Calculated properties

compound & symmetry & case & method & mode kinetic energy fraction on the defect Be & fraction of the mode's kinetic energy on one N atom 1.71 Å from the defect Be atom & mode kinetic energy fraction on N at 1.69 Å from the defect Be atom (higher value of 2 such neighbors) & KE(N)/KE(mode) for N at 1.69 Å from defect Be (lower ratio of 2 such atoms) & angle of the mode eigenvector to the crystallographic c axis at the defect's beryllium atom [°] \\
\hline
wurtzite GaN & P63mc & Be on Ga's site next to a vacancy of N, charge +2, Cs symmetry, local vibrational mode: the 2nd highest of 5 & r²SCAN & 0.48 & 0.13 & 0.09 & 0.08 & 21 \\